Calculations on interstitial O next to interstitial O in HfO2 (space group Pca21) (in its lowest form at each charge) with HSE (remark: not checked against measurements) yield a defect relaxation volume in charge state +2 at EF = E_VBM of 17.8 Å³, a defect relaxation volume in charge state +2 at EF = E_CBM of 20.6 Å³, a slope of defect formation energy vs. (001) biaxial tensile strain, charge state +2, Fermi level at VBM of -279 meV/% and a formation energy strain slope, uniaxial tension ∥ [100], q = +2, EF − E_VBM = 0 of -129 meV/%.
With r²SCAN, we obtain for a bismuth substitutional in cubic W (space group #229) a relaxation volume in a 216-site supercell of 6.7 Å³, a nearest defect atom–W distance of 2.83 Å and a Bader charge of the Bi defect atom of -0.24 e.